formula	space group	theory	hole mass (in the ab plane) [m_e]
tetragonal K2 N1 Na1 O3	I4cm	r2SCAN	1.9